With HSE06, we obtain for C incorporated on the O sublattice next to C incorporated on the O sublattice (C_O–C_O) in ordered Hf₀.₅Zr₀.₅O₂ (Pc) (alloy with ordered site occupancies, energetically preferred defect structure taken separately for each charge) (remark: not checked against measurements) a change in formation energy at a hydrostatic volume change of -1.5% (charge -2, Fermi level at the valence band top) of 145 meV, a change in formation energy at a hydrostatic volume change of +1.5% (charge -2, Fermi level at the valence band top) of -131 meV, a change in formation energy at -2% biaxial strain in the (001) plane (charge -2, Fermi level at the valence band top) of 22 meV, a change in formation energy at +2% biaxial strain in the (001) plane (charge -2, Fermi level at the valence band top) of -34 meV, a change in formation energy at -1% strain under uniaxial stress along [100] (charge -2, Fermi level at the valence band top) of 42 meV and a change in formation energy at +1% strain under uniaxial stress along [100] (charge -2, Fermi level at the valence band top) of -41 meV.